First-principles data

Calculations on Cs2Au (space group Pbcn) (wavelength: 1550, thickness: 10) with r²SCAN yield a variation of reflectance R with polarisation at 1550 nm of 4 points.
Calculations on CeNiPb (space group F-43m) (temperature: 300) with r²SCAN yield a largest principal value of the r2SCAN BTE lattice thermal conductivity tensor at room temperature of 7.31 W m⁻¹ K⁻¹, an isotope-pure κph at room temperature, averaged over directions (BTE, r2SCAN) of 7.36 W m⁻¹ K⁻¹, a proportion of heat-carrying phonon scattering due to four-phonon interactions in an r2SCAN BTE calculation at room temperature of 9.5 %, a MFP below which phonons contribute 50% of κ_lat at room temperature (r²SCAN, BTE) of 36.0 nm, a lattice thermal conductivity κa at room temperature from r2SCAN BTE calculations of 7.31 W m⁻¹ K⁻¹ and a BTE-calculated b-direction phonon thermal conductivity κph at room temperature in r2SCAN of 7.31 W m⁻¹ K⁻¹.